Calculated properties

[r²SCAN] InGaN2 [Pna21]: density = 6.63 g/cm³, energy above competing phases = 16 meV/atom, cohesive energy = 4.06 eV/atom
[r²SCAN] tetragonal dimolybdenum nitride: density = 9.53 g/cm³, energy above competing phases = 44 meV/atom, cohesive energy = 5.67 eV/atom, states at Fermi level = 0.68 per eV per atom; vs expt.: density = 9.3 g/cm³ (β, tetragonal)